Simulation summary

r2SCAN gives SrCaYBiO6 [P-1] a formation energy from the elements of -2.66 eV/atom.
HSE06 predicts that a defect pair of a Zr substitutional on Hf and an O-site vacancy in hafnium oxide (HfO2) [Pca21] (remark: shallow levels aren't counted) has a most positive stable charge state of 2 e and a lowest stable net charge of -2 e.